DFT results

- RbTa₇Mo₂N₁₀ (rubidium tantalum molybdenum nitride) [P6₃/mmc]: r2SCAN+rVV10 bulk modulus 301 GPa
- PbLaMgTaO₆ [R3]: HSE06 calculated band gap 4.7 eV
- ZnTi₂O₄ (zinc titanium oxide) [R3m], (112̄0) surface: r²SCAN surface energy 1.2 J/m2
- Zr-Cu-Au compound Zr₆CuAu₂ [P6̄2m], (101̄0) surface: r²SCAN work function 3.9 eV
- HfInB [P-6m2]: r²SCAN magnetic moment 0.0 μB/atom
- Sc-Pd-Al compound Sc₆Pd₇Al₁₆ [Fm3̄m]: r²SCAN formation energy -0.7 eV/atom
- La₄AgCu₃O₄Se₄ [P4̄2m]: r²SCAN formation energy -2.2 eV/atom
- Sn [I4/mmm]: r2SCAN+rVV10 bulk modulus 49 GPa [experiment: Sn (β, I41/amd): bulk modulus 58 GPa]